| compound | symmetry | method | remark | mean first-shell distance at the In site [Å] |
|---|---|---|---|---|
| In2NP | Cm | DFT-PBEsol | doubtful: the result may have an error that comes from the set-up or the analysis | 2.319 |